GaB2P3 (P3m1, No. 156) by HLE16 -> theoretical E_g (direct) 1.612 eV
Rb2LiTlI4 (P2/m, No. 10) by PBEsol -> transverse wave speed c_T in a polycrystalline solid 1.198 km s⁻¹, Debye characteristic temperature from elastic data 115.9 K
CsKPdH2 (I4mm, No. 107) by DD-r²SCANH -> theoretical E_g 2.30 eV
WSnS2Se2 (P-6m2, No. 187) by r²SCAN+D3(BJ) -> lowest optical phonon frequency at Γ (imaginary shown as negative) 21.96 1/cm
Hf4VS6Se4 (P3m1, No. 156), lattice parameters set to Hf4ZrS6Se4 values by optB88-vdW -> density of states N(E) averaged over approximately E_F ± 0.4 eV 0.232 states/eV per atom, spin polarisation in the vicinity of the Fermi level 70.18 %, max. atomic spin moment m_s 1.288 Bohr magnetons
Sr2NiGe (R3m, No. 160) by SevenNet-0 (machine-learned potential) -> modulus of rigidity (Hill average) 6.73 GPa, aggregate Young's modulus Y (VRH) 17.43 GPa, elastic stiffness coefficient c11 41.04 GPa, elastic stiffness coefficient c12 13.49 GPa, elastic stiffness coefficient c13 4.21 GPa, elastic stiffness coefficient c33 17.02 GPa
GeTiO4 (Cc, No. 9), biaxial ε_∥ = -1%, (100) plane by PBEsol -> theoretical E_g 4.22 eV
Zn2GeO4 (Cmmm) by r²SCAN -> lowest optical phonon frequency at Γ (imaginary shown as negative) 81.31 1/cm
Pt9Al2Ga (P-3m1, No. 164) by HSE12s -> volume per atom 14.6 A^3/atom
Zn2GeSiSb4 (I-4, No. 82) by MACE-MPA-0 (machine-learned potential) -> elastic stiffness coefficient c44 24.49 GPa, maximum zone-centre vibrational frequency of the computational cell 301.6 1/cm, ν (Hill average) 0.342, longitudinal wave speed c_L in a polycrystal 3.735 km s⁻¹, transverse wave speed c_T in a polycrystalline solid 1.830 km s⁻¹, Debye characteristic temperature from elastic data 199.4 K
Ta4WN5 (P-6m2, No. 187) by SevenNet-l3i5 (machine-learned potential) -> modulus of rigidity (Hill average) 151.4 GPa, aggregate Young's modulus Y (VRH) 388.1 GPa, elastic stiffness coefficient c11 497.7 GPa, elastic stiffness coefficient c12 232.4 GPa, elastic stiffness coefficient c13 137.5 GPa, elastic stiffness coefficient c33 657.0 GPa
SrSc2Te4 (P2/m, No. 10) by PBEsol -> Debye characteristic temperature from elastic data 212.2 K
CaNiPN (P4/nmm) by PBEsol -> elastic stiffness coefficient c33 283.6 GPa, elastic stiffness coefficient c44 77.78 GPa, ν (Hill average) 0.272, longitudinal wave speed c_L in a polycrystal 7.060 km s⁻¹, transverse wave speed c_T in a polycrystalline solid 3.950 km s⁻¹, Debye characteristic temperature from elastic data 553.5 K
MgZrNi2 (P4/mmm, No. 123) by HSE06 -> density of states N(E) averaged over approximately E_F ± 0.2 eV 0.511 states/eV per atom, ⟨v_F⟩ 6.016 10⁵ m/s, modulus of rigidity (Hill average) 44.55 GPa, aggregate Young's modulus Y (VRH) 115.0 GPa, elastic stiffness coefficient c11 156.4 GPa, elastic stiffness coefficient c12 86.01 GPa
CdSc2ZrO (P4/mmm, No. 123) by mBEEF -> density of states N(E) averaged over approximately E_F ± 0.2 eV 0.560 states/eV per atom
α-NaFeO2-type SrHfN2 by r²SCANh -> volume per atom 14.1 A^3/atom
InSbO3 (R3m, No. 160) by MACE-MPA-0 (machine-learned potential) -> lowest optical phonon frequency at Γ (imaginary shown as negative) 112.3 1/cm
MgLu2SnO6 (R-3, No. 148) by r²SCAN -> calculated density 7.874 g cm⁻³, average nearest-neighbor distance ⟨d_NN⟩ 2.086 Å, unit cell dimension a 5.503 Å, lattice parameter c 14.21 Å, average of the 3 shortest interatomic distances from the Lu site 2.156 Å
Ni2AuCd (P4/mmm) by rSCAN -> formation energy from the elements 0.06 eV/atom
InB3As2Sb2 (P-4m2, No. 115) by r²SCAN+SOC -> formation energy from the elements 0.21 eV/atom
stannite Cu2CdSnSe4 (I-42m), -3.6% biaxial strain in the (100) plane by r²SCAN (remark: without LO-TO splitting) -> maximum zone-center phonon frequency (no LO-TO splitting) 235 1/cm
F (elemental fluorine) (Fmmm, No. 69) by HSE06+D3 (remark: doubtful: two programs disagree under rVV10) -> theoretical E_g 6.01 eV
CdY2PbO6 (R3, No. 146) by HSE06 -> lowest optical phonon frequency at Γ (imaginary shown as negative) 97.29 1/cm
MnOs2Al3 (Cmmm, No. 65), lattice parameters set to MnFe2Al3 values by r²SCAN -> density of states N(E) averaged over approximately E_F ± 0.4 eV 0.563 states/eV per atom, maximum zone-centre vibrational frequency of the computational cell 398.6 1/cm, max. atomic spin moment m_s 3.245 Bohr magnetons